Computed values

PBEsol on HSE06 geometries run on gallium nitride (GaN), Mn_Ga-As_N associate, charge +1, spin 3/2, about Cs symmetry, nucleus: Mn with 3 N at 1.89 to 1.90 Å and 1 As at 2.28 Å, part of the defect and with the most spin (remark: not checked against measurements) finished: quadrupole coupling eQVzz/h of ⁵⁵Mn = -73.7 MHz
r²SCAN-D4/SMD//B3LYP-D4 run on H3PO4-assisted hydrolysis of the Si–H bond of the silicon cluster model Si(SiH3)F2-H in aqueous solution, plus 3 explicit H2O, etchant conc. 1 M, proceeding associatively (remark: this method missed its lab check) finished: Gibbs energy barrier at 25 °C (largest rise from the reactants or any minimum reached first) = 45.4 kJ/mol, log10 of the Eyring rate per bond in s⁻¹ (25 °C, 1 mol/L of etchant) = 4.8